Calculated properties

Q: What does PBE0@PBE give for NaLiO [P4/nmm, tetragonal] (-2.4% biaxial strain in (001), no Poisson relaxation)?
A: The theoretical direct gap E$_{g}$,dir is 6.078 eV.